DFT results

Within HSE06 on r2SCAN+rVV10 geometries, a N vacancy at the 180° domain wall on (21-30) in wurtzite AlN (IDB* with kinks 2.5 u.c. apart, migration step = shift of the existing kinks, q = +1, A<sub>wall</sub> = 123 Å² per defect) (remark: not checked against measurements; uncorrected for its images' field, which can attract the wall) is found to have a barrier for the wall to step through the defect (easier direction) of 0.889 eV, a barrier for the wall to step through the defect (harder direction) of 0.892 eV, a highest overall climb for the wall to pass the defect (easier direction) of 1.719 eV and a highest overall climb for the wall to pass the defect (harder direction) of 1.719 eV.

Ta substituting for Hf at the 180° domain wall on (010) in ferroelectric orthorhombic (Pca2_1) Hf<sub>0.5</sub>Zr<sub>0.5</sub>O<sub>2</sub> (Pbca-like DW, reversed tetragonal mode, in-register polar layers, c-layered cations, q = +1, defect at nonpolar parent position (0, 0, 0), A<sub>DW</sub> = 53 Å² per defect, DW motion via the through-cation-plane O path) was studied in LDA on r2SCAN+rVV10 geometries (remark: not checked against measurements; uncorrected for its images' field, which can attract the wall), where its barrier for the wall to step through the defect (easier direction) equals 0.877 eV, its barrier for the wall to step through the defect (harder direction) equals 0.893 eV, its highest overall climb for the wall to pass the defect (easier direction) equals 0.908 eV and its highest overall climb for the wall to pass the defect (harder direction) equals 0.908 eV.

Within LDA on r2SCAN+rVV10 geometries, wurtzite AlN with Sc replacing Al at the 180° domain wall on (11-20) (armchair inversion domain wall, charge state q = 0, areal defect density 1/(107 Å²), flat-wall motion) (remark: not checked against measurements) is found to have a barrier for the wall to step through the defect (easier direction) of 1.771 eV, a barrier for the wall to step through the defect (harder direction) of 1.772 eV, a highest overall climb for the wall to pass the defect (easier direction) of 2.039 eV, a highest overall climb for the wall to pass the defect (harder direction) of 2.039 eV and a barrier for the same area of wall without the defect of 1.946 eV.

Within r2SCAN+rVV10, wurtzite AlN with In replacing Al at the 180° domain wall on (10-10) (IDB* boundary (zigzag), defect carrying charge 0, sheet density of one defect per 185 Å², wall translated with a flat profile) (remark: not checked against measurements) is found to have a barrier for the wall to step through the defect (easier direction) of 6.143 eV, a barrier for the wall to step through the defect (harder direction) of 6.230 eV, a highest overall climb for the wall to pass the defect (easier direction) of 6.308 eV, a highest overall climb for the wall to pass the defect (harder direction) of 6.318 eV and a barrier for the same area of wall without the defect of 6.034 eV.

N in place of O at the 180° domain wall on (010) in polar orthorhombic (Pca21) Hf0.5Zr0.5O2 (with the tetragonal pattern reversed and the polar layers in register, which is locally Pbca, cations ordered in planes that alternate along c, at +1% biaxial strain across the polar axis, charge -1, defect at (0.25, 0.25, 0.25) of the non-polar parent's cell, 4-fold O site, one defect per 53 Å² of wall, wall moving with oxygen crossing the cation plane) was studied in HSE06 on r2SCAN+rVV10 geometries (remark: not checked against measurements; uncorrected for its images' field, which can attract the wall), where its barrier for the wall to step through the defect (easier direction) equals 0.898 eV, its barrier for the wall to step through the defect (harder direction) equals 0.930 eV, its highest overall climb for the wall to pass the defect (easier direction) equals 0.967 eV and its highest overall climb for the wall to pass the defect (harder direction) equals 1.008 eV.

Within r2SCAN on r2SCAN+rVV10 geometries, Gd substituting for Zr at the 180° domain wall on (100) in ferroelectric orthorhombic (Pca2_1) ZrO<sub>2</sub> (with the tetragonal pattern reversed and the polar layers in register, charge -1, defect at (0, 0, 0) of the non-polar parent's cell, one defect per 51 Å² of wall, wall moving with oxygen crossing the cation plane) (remark: not checked against measurements; uncorrected for its images' field, which can attract the wall) is found to have a barrier for the wall to step through the defect (easier direction) of 0.021 eV, a barrier for the wall to step through the defect (harder direction) of 0.199 eV, a highest overall climb for the wall to pass the defect (easier direction) of 0.268 eV and a highest overall climb for the wall to pass the defect (harder direction) of 0.269 eV.

Sc_Ti substitutional defect at the 180° DW on (100) in tetragonal PbTiO<sub>3</sub> (a, b lattice-matched to SrTiO<sub>3</sub>, defect charge -1 e, position (0.5, 0.5, 0.5) in fractions of the non-polar parent unit cell, 1 defect/65 Å² of domain wall, wall constrained to stay flat while moving) was studied in PBEsol on r2SCAN+rVV10 geometries (remark: not checked against measurements; uncorrected for its images' field, which can attract the wall), where its barrier for the wall to step through the defect (easier direction) equals 0.195 eV, its barrier for the wall to step through the defect (harder direction) equals 0.196 eV, its highest overall climb for the wall to pass the defect (easier direction) equals 0.409 eV and its highest overall climb for the wall to pass the defect (harder direction) equals 0.409 eV.

a Ga vacancy at the 180° domain wall on (21-30) in wurtzite GaN (IDB* with kinks 2.5 u.c. apart, migration step = shift of the existing kinks, q = -3, A<sub>wall</sub> = 87 Å² per defect) was studied in r2SCAN+rVV10 (remark: not checked against measurements; uncorrected for its images' field, which can attract the wall), where its barrier for the wall to step through the defect (easier direction) equals 0.341 eV, its barrier for the wall to step through the defect (harder direction) equals 0.344 eV, its highest overall climb for the wall to pass the defect (easier direction) equals 1.745 eV and its highest overall climb for the wall to pass the defect (harder direction) equals 1.931 eV.

Within r2SCAN+rVV10, Fe in place of Ga at the 180° domain wall on (10-10) in wurtzite GaN (the zigzag inversion boundary IDB*, charge 0, one defect per 99 Å² of wall, wall moving held flat) (remark: not checked against measurements) is found to have a barrier for the wall to step through the defect (easier direction) of 3.242 eV, a barrier for the wall to step through the defect (harder direction) of 3.308 eV, a highest overall climb for the wall to pass the defect (easier direction) of 3.512 eV, a highest overall climb for the wall to pass the defect (harder direction) of 3.517 eV and a barrier for the same area of wall without the defect of 3.439 eV.

Within PBEsol on r2SCAN+rVV10 geometries, a proton bound to O at the 180° domain wall on (100) in polar orthorhombic (Pca21) Hf0.5Zr0.5O2 (with the tetragonal pattern kept and the polar layers in register, cations ordered in planes that alternate along c, charge +1, defect at (0.25, 0.25, 0.25) of the non-polar parent's cell, 4-fold O site, one defect per 51 Å² of wall, wall moving with oxygen staying in its cation tetrahedron) (remark: not checked against measurements; the proton changes its anion as the wall passes; the fixed cell favours places midway through a step; depends on the cell's width; a lower path may be missing; a well on the path isn't counted; uncorrected for its images' field, which can attract the wall; the defect changes its form as the wall passes) is found to have a barrier for the wall to step through the defect (easier direction) of 0.293 eV and a barrier for the wall to step through the defect (harder direction) of 0.345 eV.

Within LDA on r2SCAN+rVV10 geometries, Zr in place of Hf at the 180° domain wall on (100) in polar orthorhombic (Pca21) HfO2 (with the tetragonal pattern kept and the polar layers in register, charge 0, defect at (0.5, 0, 0.5) of the non-polar parent's cell, one defect per 51 Å² of wall, wall moving with oxygen staying in its cation tetrahedron) (remark: not checked against measurements; the fixed cell favours places midway through a step; depends on the cell's width) is found to have a barrier for the wall to step through the defect (easier direction) of 0.301 eV, a barrier for the wall to step through the defect (harder direction) of 0.301 eV, a highest overall climb for the wall to pass the defect (easier direction) of 0.319 eV and a highest overall climb for the wall to pass the defect (harder direction) of 0.319 eV.

Within LDA on r2SCAN+rVV10 geometries, interstitial H in the +1 charge state bonded to O at a (10-10) 180° domain wall in wurtzite-phase ZnO (IDB* boundary (zigzag), defect carrying charge +1, sheet density of one defect per 101 Å², wall translated with a flat profile) (remark: not checked against measurements; the defect partly reverses its neighbours; uncorrected for its images' field, which can attract the wall) is found to have a barrier for the wall to step through the defect (easier direction) of 0.899 eV, a barrier for the wall to step through the defect (harder direction) of 1.358 eV, a highest overall climb for the wall to pass the defect (easier direction) of 1.999 eV and a highest overall climb for the wall to pass the defect (harder direction) of 2.005 eV.

Within PBEsol on r2SCAN+rVV10 geometries, wurtzite AlN with Zr replacing Al at the 180° domain wall on (21-30) (IDB* with kinks 2.5 u.c. apart, migration step = shift of the existing kinks, q = +1, A<sub>wall</sub> = 82 Å² per defect) (remark: not checked against measurements; uncorrected for its images' field, which can attract the wall) is found to have a barrier for the wall to step through the defect (easier direction) of 0.644 eV, a barrier for the wall to step through the defect (harder direction) of 0.654 eV, a highest overall climb for the wall to pass the defect (easier direction) of 1.037 eV and a highest overall climb for the wall to pass the defect (harder direction) of 1.049 eV.

Within PBEsol on r2SCAN+rVV10 geometries, wurtzite AlN with B replacing Al at the 180° domain wall on (21-30) (IDB* with kinks 2.5 u.c. apart, migration step = shift of the existing kinks, q = 0, A<sub>wall</sub> = 123 Å² per defect) (remark: not checked against measurements) is found to have a barrier for the wall to step through the defect (easier direction) of 1.225 eV, a barrier for the wall to step through the defect (harder direction) of 1.225 eV, a highest overall climb for the wall to pass the defect (easier direction) of 1.596 eV, a highest overall climb for the wall to pass the defect (harder direction) of 1.597 eV and a barrier for the same area of wall without the defect of 1.397 eV.

(Sc_Hf, V_O) defect pair at the 180° domain wall parallel to (010) in the polar orthorhombic Pca2₁ phase of Hf<sub>0.5</sub>Zr<sub>0.5</sub>O<sub>2</sub> (cations ordered in alternating (001) layers, Pbca-type wall reversing the tetragonal pattern but keeping polar-layer registry, q = +1 complex involving a 3-coordinate O site, at (0, 0, 0) and (0.25, -0.25, 0.25) in the paraelectric parent cell, one per 53 Å² of wall, switching path with O going through the cation plane) was studied in HSE06 on r2SCAN+rVV10 geometries (remark: not checked against measurements; uncorrected for its images' field, which can attract the wall), where its barrier for the wall to step through the defect (easier direction) equals 1.030 eV, its barrier for the wall to step through the defect (harder direction) equals 1.091 eV, its highest overall climb for the wall to pass the defect (easier direction) equals 1.092 eV and its highest overall climb for the wall to pass the defect (harder direction) equals 1.095 eV.

Within LDA on r2SCAN+rVV10 geometries, N in place of O at the 180° domain wall on (010) in polar orthorhombic (Pca21) ZrO2 (with the tetragonal pattern reversed and the polar layers in register, which is locally Pbca, charge -1, defect at (0.25, 0.25, 0.25) of the non-polar parent's cell, 4-fold O site, one defect per 54 Å² of wall, wall moving with oxygen crossing the cation plane) (remark: not checked against measurements; uncorrected for its images' field, which can attract the wall) is found to have a barrier for the wall to step through the defect (easier direction) of 0.700 eV, a barrier for the wall to step through the defect (harder direction) of 0.713 eV, a highest overall climb for the wall to pass the defect (easier direction) of 0.768 eV and a highest overall climb for the wall to pass the defect (harder direction) of 0.773 eV.

Within r2SCAN on r2SCAN+rVV10 geometries, wurtzite AlN with Gd replacing Al at the 180° domain wall on (21-30) (IDB* with kinks 2.5 u.c. apart, migration step = shift of the existing kinks, q = 0, A<sub>wall</sub> = 82 Å² per defect) (remark: not checked against measurements) is found to have a barrier for the wall to step through the defect (easier direction) of 0.802 eV, a barrier for the wall to step through the defect (harder direction) of 0.840 eV, a highest overall climb for the wall to pass the defect (easier direction) of 1.179 eV, a highest overall climb for the wall to pass the defect (harder direction) of 1.207 eV and a barrier for the same area of wall without the defect of 1.027 eV.

N substituting for O at the 180° domain wall on (010) in ferroelectric orthorhombic (Pca2_1) HfO<sub>2</sub> (with the tetragonal pattern reversed and the polar layers in register, which is locally Pbca, at +1% biaxial strain across the polar axis, charge -1, defect at (0.25, 0.75, 0.25) of the non-polar parent's cell, 3-fold O site, one defect per 53 Å² of wall, wall moving with oxygen crossing the cation plane) was studied in PBEsol on r2SCAN+rVV10 geometries (remark: not checked against measurements; uncorrected for its images' field, which can attract the wall), where its barrier for the wall to step through the defect (easier direction) equals 0.826 eV, its barrier for the wall to step through the defect (harder direction) equals 0.880 eV, its highest overall climb for the wall to pass the defect (easier direction) equals 0.897 eV and its highest overall climb for the wall to pass the defect (harder direction) equals 0.932 eV.

Sc substituting for Hf at the 180° domain wall on (010) in ferroelectric orthorhombic (Pca2_1) HfO<sub>2</sub> (defect at (0, 0, 0) of the nonpolar prototype cell, charge state -1, one per 53 Å² of a wall that preserves the tetragonal pattern and polar-layer registry and moves with each O staying in its cation tetrahedron) was studied in PBEsol on r2SCAN+rVV10 geometries (remark: not checked against measurements; uncorrected for its images' field, which can attract the wall), where its barrier for the wall to step through the defect (easier direction) equals 0.178 eV, its barrier for the wall to step through the defect (harder direction) equals 0.274 eV, its highest overall climb for the wall to pass the defect (easier direction) equals 0.403 eV and its highest overall climb for the wall to pass the defect (harder direction) equals 0.404 eV.

Mg in place of Hf paired with a vacancy of O at the 180° domain wall on (010) in polar orthorhombic (Pca21) Hf0.5Zr0.5O2 (with the tetragonal pattern reversed and the polar layers in register, which is locally Pbca, cations ordered in planes that alternate along c, charge 0, defect at (0, 0, 0) and (0.25, -0.25, 0.25) of the non-polar parent's cell, 3-fold O site, one defect per 53 Å² of wall, wall moving with oxygen crossing the cation plane) was studied in HSE06 on r2SCAN+rVV10 geometries (remark: not checked against measurements), where its barrier for the wall to step through the defect (easier direction) equals 1.021 eV, its barrier for the wall to step through the defect (harder direction) equals 1.098 eV, its highest overall climb for the wall to pass the defect (easier direction) equals 1.065 eV, its highest overall climb for the wall to pass the defect (harder direction) equals 1.098 eV and its barrier for the same area of wall without the defect equals 0.849 eV.

a proton bound to O at the 180° domain wall on (11-20) in R3c LiNbO3 (on the Y wall with the defect in charge state +1 at (0.625, 0.875, 0.25) of the paraelectric parent's rhombohedral cell, one defect every 82 Å² of wall) was studied in r2SCAN+rVV10 (remark: not checked against measurements; uncorrected for its images' field, which can attract the wall), where its barrier for the wall to step through the defect (easier direction) equals 0.221 eV, its barrier for the wall to step through the defect (harder direction) equals 0.256 eV, its highest overall climb for the wall to pass the defect (easier direction) equals 0.448 eV and its highest overall climb for the wall to pass the defect (harder direction) equals 0.485 eV.

Within LDA on r2SCAN+rVV10 geometries, Zr substituting for Hf at the 180° domain wall on (100) in ferroelectric orthorhombic (Pca2_1) Hf<sub>0.5</sub>Zr<sub>0.5</sub>O<sub>2</sub> (tetragonal pattern preserved, polar layers aligned, layered cation ordering alternating along c, charge state 0, defect at (0, 0, 0) in the nonpolar parent cell, one defect per 51 Å² of wall area, wall motion with O remaining inside its cation tetrahedron) (remark: not checked against measurements; the fixed cell favours places midway through a step; depends on the cell's width) is found to have a barrier for the wall to step through the defect (easier direction) of 0.240 eV, a barrier for the wall to step through the defect (harder direction) of 0.240 eV, a highest overall climb for the wall to pass the defect (easier direction) of 0.300 eV and a highest overall climb for the wall to pass the defect (harder direction) of 0.302 eV.

Within PBEsol on r2SCAN+rVV10 geometries, Mg_Ti–V_O at the 180° (100) DW in t-BaTiO<sub>3</sub> (SrTiO<sub>3</sub> epitaxial constraint on a and b, wall area per complex 65 Å², charge state 0, constituents at (0.5, 0.5, 0.5) and (0.5, 0.5, 0) in the nonpolar reference structure, wall forced to stay flat as it advances) (remark: not checked against measurements; the defect partly reverses its neighbours) is found to have a barrier for the wall to step through the defect (easier direction) of 0.127 eV, a barrier for the wall to step through the defect (harder direction) of 0.137 eV, a highest overall climb for the wall to pass the defect (easier direction) of 0.340 eV and a highest overall climb for the wall to pass the defect (harder direction) of 0.371 eV.

a vacancy on the O sublattice at the 180° ferroelectric domain wall on (010) in polar orthorhombic (Pca2₁) HfO<sub>2</sub> (tetragonal order retained and polar layers in registry across the DW, defect charge +1, site (0.25, 0.75, 0.25) of the nonpolar reference cell, O site coordination 3, 1 defect/53 Å² of DW, DW propagation by intra-tetrahedral O displacement) was studied in r2SCAN+rVV10 (remark: not checked against measurements; a lower form on the path isn't counted; uncorrected for its images' field, which can attract the wall), where its barrier for the wall to step through the defect (easier direction) equals 0.015 eV, its barrier for the wall to step through the defect (harder direction) equals 0.016 eV, its highest overall climb for the wall to pass the defect (easier direction) equals 0.344 eV and its highest overall climb for the wall to pass the defect (harder direction) equals 0.350 eV.

Within PBEsol on r2SCAN+rVV10 geometries, (Al_Hf, V_O) defect pair at the 180° domain wall parallel to (010) in the polar orthorhombic Pca2₁ phase of HfO<sub>2</sub> (with the tetragonal pattern reversed and the polar layers in register, which is locally Pbca, charge +1, defect at (0, 0, 0) and (0.25, -0.25, -0.25) of the non-polar parent's cell, 3-fold O site, one defect per 53 Å² of wall, wall moving with oxygen staying in its cation tetrahedron) (remark: not checked against measurements; uncorrected for its images' field, which can attract the wall) is found to have a barrier for the wall to step through the defect (easier direction) of 0.918 eV, a barrier for the wall to step through the defect (harder direction) of 1.080 eV, a highest overall climb for the wall to pass the defect (easier direction) of 1.937 eV and a highest overall climb for the wall to pass the defect (harder direction) of 2.208 eV.

Within r2SCAN on r2SCAN+rVV10 geometries, Ta in place of Hf paired with N in place of O at the 180° domain wall on (010) in polar orthorhombic (Pca21) HfO2 (with the tetragonal pattern reversed and the polar layers in register, which is locally Pbca, charge 0, defect at (0, 0, 0) and (0.25, -0.25, 0.25) of the non-polar parent's cell, 3-fold O site, one defect per 53 Å² of wall, wall moving with oxygen crossing the cation plane) (remark: not checked against measurements) is found to have a barrier for the wall to step through the defect (easier direction) of 0.864 eV, a barrier for the wall to step through the defect (harder direction) of 0.972 eV, a highest overall climb for the wall to pass the defect (easier direction) of 0.945 eV, a highest overall climb for the wall to pass the defect (harder direction) of 0.973 eV and a barrier for the same area of wall without the defect of 0.856 eV.

Within HSE06 on r2SCAN+rVV10 geometries, a proton bound to O at the 180° domain wall on (010) in polar orthorhombic (Pca21) ZrO2 (with the tetragonal pattern kept and the polar layers in register, charge +1, defect at (0.25, 0.25, 0.25) of the non-polar parent's cell, 4-fold O site, one defect per 54 Å² of wall, wall moving with oxygen staying in its cation tetrahedron) (remark: not checked against measurements; the proton changes its anion as the wall passes; a lower form on the path isn't counted; a well on the path isn't counted; uncorrected for its images' field, which can attract the wall; the defect changes its form as the wall passes) is found to have a barrier for the wall to step through the defect (easier direction) of 0.686 eV and a barrier for the wall to step through the defect (harder direction) of 0.687 eV.

Within PBEsol on r2SCAN+rVV10 geometries, Nd in place of Al at the 180° domain wall on (11-20) in wurtzite AlN (the armchair inversion boundary, charge 0, one defect per 107 Å² of wall, wall moving held flat) (remark: not checked against measurements) is found to have a barrier for the wall to step through the defect (easier direction) of 1.695 eV, a barrier for the wall to step through the defect (harder direction) of 1.695 eV, a highest overall climb for the wall to pass the defect (easier direction) of 2.026 eV, a highest overall climb for the wall to pass the defect (harder direction) of 2.026 eV and a barrier for the same area of wall without the defect of 1.873 eV.

wurtzite GaN with B replacing Ga at the 180° domain wall on (10-10) (IDB* boundary (zigzag), defect carrying charge 0, sheet density of one defect per 99 Å², wall translated with a flat profile) was studied in r2SCAN+rVV10 (remark: not checked against measurements), where its barrier for the wall to step through the defect (easier direction) equals 3.208 eV, its barrier for the wall to step through the defect (harder direction) equals 3.211 eV, its highest overall climb for the wall to pass the defect (easier direction) equals 3.614 eV, its highest overall climb for the wall to pass the defect (harder direction) equals 3.614 eV and its barrier for the same area of wall without the defect equals 3.439 eV.

Within LDA on r2SCAN+rVV10 geometries, Si substituting for Hf at the 180° domain wall on (010) in ferroelectric orthorhombic (Pca2_1) Hf<sub>0.5</sub>Zr<sub>0.5</sub>O<sub>2</sub> (Pbca-like DW, reversed tetragonal mode, in-register polar layers, c-layered cations, q = 0, defect at nonpolar parent position (0, 0, 0), A<sub>DW</sub> = 53 Å² per defect, DW motion via the through-cation-plane O path) (remark: not checked against measurements) is found to have a barrier for the wall to step through the defect (easier direction) of 0.386 eV, a barrier for the wall to step through the defect (harder direction) of 0.744 eV, a highest overall climb for the wall to pass the defect (easier direction) of 1.103 eV, a highest overall climb for the wall to pass the defect (harder direction) of 1.114 eV and a barrier for the same area of wall without the defect of 0.766 eV.

Within LDA on r2SCAN+rVV10 geometries, wurtzite AlN with Sc on an Al site and O on an N site, paired, at the 180° domain wall on (10-10) (zigzag inversion domain wall IDB*, charge +1, defect on sites (0.333, 0.667, 0) and (0.333, 0.667, 0.5) of the non-polar prototype cell, one defect in every 93 Å² of wall plane, wall held planar throughout its motion) (remark: not checked against measurements; uncorrected for its images' field, which can attract the wall) is found to have a barrier for the wall to step through the defect (easier direction) of 2.839 eV, a barrier for the wall to step through the defect (harder direction) of 3.328 eV, a highest overall climb for the wall to pass the defect (easier direction) of 3.228 eV and a highest overall climb for the wall to pass the defect (harder direction) of 3.408 eV.

Within HSE06 on r2SCAN+rVV10 geometries, the 180° (11-20) domain wall in wurtzite AlN containing a V_Al–O_N defect complex (armchair IDB, q = -2, defect sites (0.333, 0.667, 0) and (0.333, 0.667, -0.5) in the nonpolar reference cell, 1 complex per 107 Å² of boundary, IDB constrained to migrate as a flat plane) (remark: not checked against measurements; the defect partly reverses its neighbours; uncorrected for its images' field, which can attract the wall) is found to have a barrier for the wall to step through the defect (easier direction) of 0.914 eV, a barrier for the wall to step through the defect (harder direction) of 1.260 eV, a highest overall climb for the wall to pass the defect (easier direction) of 2.274 eV and a highest overall climb for the wall to pass the defect (harder direction) of 3.119 eV.